First-principles data

Formula, Space group, System, Theory, Result
CsCeO(AsO4), C2/c, -, r2SCAN, energy of formation -2.39 eV/atom
Sc8O3N5, R-3m, -, r2SCAN, nearest neighbours (Sc–N) 2.21 Å; nearest neighbours (Sc–O) 2.27 Å
hexagonal CoNiP, P-62m, -, r2SCAN, unscreened plasma energy of free electrons 2.06 eV; lowest plasmon 22.85 eV; sunlight absorbed by an opaque piece 46 %; daylight through a 10 nm film 20 %; width of hyperbolic range 0.00 eV; mean interband ε2 from 800 to 2500 nm 33
La4ZnSn8, Pmm2, -, r2SCAN, field gradient Vzz (Zn) -0.44 ×10²¹ V/m²; field gradient's asymmetry (Zn) 0.63; quadrupole coupling size (Zn) 1.28 MHz; highest NQR line (Zn) 0.361 MHz
LaCu4AsP2, P4/nmm, -, r2SCAN, colour CIELAB (L*) 76; colour CIELAB (a*) -1; colour CIELAB (b*) -2; colour CIELAB (C*) 2
Y2Ru2Ge2C, C2/m, -, r2SCAN, unscreened plasma energy of free electrons 3.14 eV; least unscreened plasma energy over polarisations 2.58 eV; lowest plasmon 17.00 eV; sunlight absorbed by an opaque piece 51 %; daylight through a 10 nm film 29 %; width of hyperbolic range 0.00 eV
LaCu2GaSn, P4/nmm, -, r2SCAN, unscreened plasma energy of free electrons 4.92 eV; least unscreened plasma energy over polarisations 4.29 eV; lowest plasmon 13.26 eV; plasmonic quality −ε1/ε2 at 633 nm 0.11; sunlight absorbed by an opaque piece 42 %; daylight through a 10 nm film 32 %
LaSc2Fe, P4/mmm, -, r2SCAN, interband ε2 (3 eV) 9.9; interband ε2 (5 eV) 5.6
KLiZnO2, C2/m, -, r2SCAN, r2SCAN gap without the coupling 2.87 eV
CsNb6I11, P6_322, -, r²SCAN+rVV10, nearest neighbours (Nb–Nb) 2.77 Å; nearest neighbours (Nb–I) 2.88 Å; nearest neighbours (Cs–I) 4.06 Å
YRhNpO6, P-31c, -, HSE06, calculated least direct gap 2.89 eV
CaZr4Ru5, P4/mmm, 99Ru Mössbauer spectrum, r2SCAN, mean isomer shift against Ru metal -0.09 mm/s